According to PBE0-D3(BJ), the gas-phase reaction Ge2H6 + NH3 → GeH3(NH2) + GeH4 has an imaginary frequency of the transition state (absolute value) of 155 1/cm, a length of the N-H bond being cleaved at the first-order saddle point of 1.055 angstrom, a R(Ge-Ge) at the transition state, bond breaking of 3.110 angstrom, a TS Ge-H bond distance (bond being made) of 2.356 angstrom and a TS Ge-N bond distance (bond being made) of 2.007 angstrom.
At the PBE0-D3(BJ) level, the gas-phase reaction WCl6 + NH3 → WCl5(NH2) + HCl shows an imaginary frequency of the transition state (absolute value) of 264 1/cm, a length of the N-H bond being cleaved at the first-order saddle point of 1.133 angstrom, a length of the W-Cl bond being cleaved at the first-order saddle point of 3.585 angstrom, a TS Cl-H bond distance (bond being made) of 1.699 angstrom and a TS W-N bond distance (bond being made) of 2.144 angstrom.